formula & space group & system & theory & interlayer binding energy (HSE06+MBD-FI) [meV/Å^2] \\
\hline
CuSbTe & C2/m, #12 & scheme: MBD-FI, parts: layers & HSE06+MBD-FI (on r²SCAN+rVV10's structures) & 20.4 \\
1T-CrSe2 & - & scheme: MBD-FI, parts: layers & HSE06+MBD-FI (on r²SCAN+rVV10's structures) & 26.64 \\
SnGeSe2 & Pmc21, #26 & scheme: MBD-FI, parts: layers & HSE06+MBD-FI (on r²SCAN+rVV10's structures) & 33.4 \\
Bi2Sn3Te6 & R-3m, #166 & scheme: MBD-FI, parts: layers & HSE06+MBD-FI (on r²SCAN+rVV10's structures) & 14.2 \\
moncheite (PtTe2) & - & scheme: MBD-FI, parts: layers & HSE06+MBD-FI (on r²SCAN+D4's structures) & 27.8 \\
β-SnS & Cmcm & scheme: MBD-FI, parts: layers & HSE06+MBD-FI (on r²SCAN+rVV10's structures) & 32.5 \\
In2SiS3 & P-1 & scheme: MBD-FI, parts: layers & HSE06+MBD-FI (on r²SCAN+rVV10's structures) & 20.3 \\
ZrTiSe4 & P2/m, #10 & scheme: MBD-FI, parts: layers & HSE06+MBD-FI & 19.0 \\
Cr2Ta2O11 & R-3m, #166 & scheme: MBD-FI, parts: layers & HSE06+MBD-FI (on r²SCAN+U+rVV10's structures) & 20.3 \\
AgBiO2 & P21/m, #11 & scheme: MBD-FI, parts: layers & HSE06+MBD-FI (on r²SCAN+D4's structures) & 23.7 \\
CrNbSe5 & P21/m, #11 & scheme: MBD-FI, parts: layers & HSE06+MBD-FI (on r²SCAN+rVV10's structures) & 24.2 \\
WSeS & P-3m1, #164 & scheme: MBD-FI, parts: layers & HSE06+MBD-FI (on r²SCAN+rVV10's structures) & 19.2 \\